{"formula": "hexagonal HfNi2Ge", "sg": "No. 194", "xc": "r2SCAN meta-GGA", "formation energy from the elements [eV/atom]": -0.62}
{"formula": "cubic MgYPt2", "sg": "No. 225", "xc": "GGA-PBEsol", "formation energy from the elements [eV/atom]": -0.96}
{"formula": "hexagonal RbAlSi", "sg": "No. 194", "xc": "GGA-PBEsol", "calculated E_gap [eV]": 0.25}
{"formula": "trigonal ZrPt2Se4Te2", "sg": "No. 156", "xc": "HSE06+D3(BJ)", "formation energy from the elements [eV/atom]": -0.74}
{"formula": "CsKGeCl6", "sg": "F-43m", "xc": "HSE06 hybrid DFT", "remark": "without LO-TO splitting", "highest Γ-point phonon frequency [1/cm]": 312}
{"formula": "monoclinic Al2H5F", "sg": "No. 5", "xc": "r2SCAN meta-GGA", "volume per atom [Å^3/atom]": 8.9}
{"formula": "orthorhombic Cl3F", "sg": "No. 36", "xc": "SCAN+rVV10", "formation energy from the elements [eV/atom]": -0.36}
{"formula": "tetragonal YTi2Ge2", "sg": "No. 139", "xc": "mBEEF", "formation energy from the elements [eV/atom]": -0.71}
{"formula": "orthorhombic Au3Ag", "sg": "No. 25", "case": "pressure: 4.5 GPa", "xc": "HSE06 hybrid DFT", "volume per atom [Å^3/atom]": 17.1}
{"formula": "Ga3AlPAs3", "sg": "Amm2", "case": "+1.5% biaxial strain in the (001) plane", "xc": "HSE06 hybrid DFT", "remark": "without LO-TO splitting", "highest Γ-point phonon frequency [1/cm]": 373}
{"formula": "tetragonal Fe2CoGe", "sg": "No. 123", "case": "-1% equibiaxial strain in (100)", "xc": "PBEsol+DMFT", "calculated E_gap [eV]": 0.00}
{"formula": "hexagonal AuSb", "sg": "No. 194", "xc": "r2SCAN meta-GGA", "remark": "doubtful: two programs disagree under PBEsol", "electron-phonon resistivity at 300 K [micro-ohm cm]": 16.6}
{"formula": "tetragonal HfPt2Si2", "sg": "No. 139", "xc": "r2SCAN meta-GGA", "mass per unit volume [g cm⁻³]": 13.05, "average distance from each atom to its closest neighbor [Å]": 2.471, "cell length a [Å]": 3.981, "lattice parameter c [Å]": 10.03, "mean distance between the platinum site and the 4 closest atoms [Å]": 2.428}
{"formula": "tetragonal Mg2CdZnSe4", "sg": "No. 115", "case": "-2% equibiaxial strain in (110)", "xc": "GGA-PBEsol", "strain energy [meV atom⁻¹]": 3.271, "direction-averaged in-plane stress σ_ip (positive for tension) [GPa]": -1.042}
{"formula": "Ca2PdPt", "sg": "Fm-3m", "xc": "OFR2", "remark": "doubtful", "mean Fermi speed [10⁵ m/s]": 5.538}
{"formula": "chalcopyrite AgAlTe2", "case": "+0.8% uniaxial strain parallel to [110]", "xc": "HSE06 hybrid DFT", "calculated E_gap [eV]": 2.04, "observed": "unstrained AgAlTe2 (chalcopyrite, I-42d): band gap = 2.27 eV (direct)"}